When AlGaO8Sc2Si [Cm] (under biaxial strain of +1% in the (010) plane) is calculated with LDA, the calculated band gap is 3.35 eV.
When In4S5Se [C2] is calculated with PBE0 (remark: doubtful: the step to a band edge, which was taken from another method's bands, may not hold here), the calculated band gap is 1.58 eV.
We ran r2SCAN on Li2NbOsO6 [R3] (remark: doubtful: it includes the strain energy of another functional's geometry) and found that its energy of formation is -2.14 eV per atom.
We ran PBE on B2 AuZn and found that its density of states within about 0.4 eV of the Fermi level is 0.241 states/eV per atom.
Measurements on unstrained AlLaO3 (perovskite, R-3c) find a density of 6.532 g/cm³ (from unit-cell volume). When cubic AlLaO3 [Pm-3m] (under biaxial strain of +1% in the (001) plane) is calculated with PBE, the density is 6.330 g/cm³, the mean distance to the nearest neighbour is 2.067 Å, the shortest distance from O to its first shell of neighbours is 1.892 Å, the longest distance from O to its first shell of neighbours is 1.925 Å and the strain normal to the (001) plane is -0.730 %.
When HfO2 [Pca21] is calculated with PBEsol, the mean electron mass is 1.82 electron masses.
When MoS8V2W [Pmm2] (under biaxial strain of +0.75% in the (010) plane) is calculated with PBE+D3(BJ) (remark: doubtful), the density of states within about 0.4 eV of the Fermi level is 0.456 states/eV per atom.
We ran r2SCAN on SbTeV2 [P-6m2] (remark: not the ground state) and found that its density of states within about 0.2 eV of the Fermi level is 0.565 states/eV per atom, its mean Fermi velocity is 3.391 10⁵ m/s, its spin polarisation near the Fermi level is 43.94 % and its largest spin moment on one atom is 1.853 μB.
We ran PET-OMat-S (machine-learned potential) on O4SnV [Cmmm] ([100]–[001] shear strain: +2.4%) and found that its energy relative to the unstrained cell is 2.408 meV/atom and its shear stress is 2.839 GPa.
We ran PBEsol on BaF4Zn [R-3m] and found that its calculated smallest direct gap is 4.315 eV.
We ran PBE on Al8CaCo2Mg [Cmmm] (under biaxial strain of +1% in the (001) plane) and found that its longest distance from Co to its first shell of neighbours is 2.539 Å and its strain normal to the (001) plane is -1.018 %.
When RuSi2 [Fm-3m] is calculated with PBE, the volume is 15.3 Å³ per atom.
We ran PBEsol on COW2 [P-6m2] (P = 15 GPa) and found that its lattice constant a is 2.831 Å, its lattice constant c is 5.895 Å, its density is 16.06 g/cm³, its mean distance to the nearest neighbour is 2.161 Å and its mean distance from the W site to its 6 nearest neighbours is 2.203 Å.
We ran r2SCAN+D3(BJ) on S8TaW3 [Pmm2] (P = 8 GPa) and found that its lattice constant a is 3.148 Å, its lattice constant b is 11.50 Å, its lattice constant c is 5.457 Å, its density is 8.314 g/cm³ and its mean distance to the nearest neighbour is 2.390 Å.
When PbGeMo2Te6 [R3] (+2% biaxial strain in the (0001) plane) is calculated with LDA, the density of states within about 0.2 eV of the Fermi level is 0.577 states/eV per atom, the spin polarisation near the Fermi level is 39.89 % and the largest spin moment on one atom is 1.643 μB.
We ran PBE+U on KNi2O4Rb2 [Cmcm] and found that its volume is 18.2 Å³ per atom.
When BGaSb2 [R3m] is calculated with LDA (VWN), the density of states within about 0.2 eV of the Fermi level is 0.064 states/eV per atom.
When a sheet of NbMo2ReS8 (+2% biaxial strain in its plane) is calculated with PBEsol, the electron affinity is 4.69 eV.
We ran PBE+U on GdGeIr [Pnma] and found that its energy of formation is -0.86 eV per atom.
When AsGa5P4 [R3m] is calculated with PBEsol, the energy of formation is -0.39 eV per atom.
We ran revPBE on BiGaRu2 [P21] and found that its calculated band gap is 0.00 eV.
When OSrTeZn [Cmcm] is calculated with PBEsol, the volume is 23.9 Å³ per atom.
When gamma-Ge3N4 [Fd-3m] is calculated with mBJ, the calculated smallest direct gap is 3.219 eV.
We ran MACE-MPA-0+D3(BJ) (machine-learned potential) on LaMg2O6Ta [R-3] and found that its energy of formation is -3.12 eV per atom.